Computed values

Task: estimate the r2SCAN result for an O atom (bonded to 2 In and 2 Ga at 1.85 to 2.48 Å) in amorphous InGaZnO4 (cooled at 270 K/ps) (defect-free, quenched sample 6) (remark: such values missed their lab check; a learned potential made the glass).
Answer: ¹⁷O quadrupolar coupling constant C_Q -2.02 MHz and η (EFG) 0.70